With ωB97M-V//ωB97X-D3(BJ), we obtain for the gas-phase ion-pair formation e⁻ + CHF2CF2 → CHF2⁺ + CF2⁻ + e⁻ (parent molecule: 1,1,2,2-tetrafluoroethyl radical) (remark: not checked against measurements) a minimum energy thermochemically required for the reaction at 0 K of 10.70 eV.